DFT results

We ran r2SCAN+rVV10 on the band of the umbrella of CH3 bonded to N (mixed with the antisymmetric deformation of CH3 bonded to N; 7 modes per cell) at the reacting site after the step Hf-O-H* + Zr(NMe2)4 → Hf-O-Zr(NMe2)3* + HNMe2 (earlier: HfCl4 binds at O-H and loses Cl as HCl, then H2O replaces the grafted group's Cl with OH, releasing HCl (three times)) on (101) surface of α-cristobalite SiO₂ with 4.9 Q³ silanols/nm² (simulation cell of 1.6 nm²) (remark: such values missed their lab check in r2SCAN+rVV10; the product may have lower forms) and found that its intensity-weighted ⟨ν̃_harm⟩ is 1443 cm⁻¹ and its ω_harm (D in place of H) is 1075 cm⁻¹.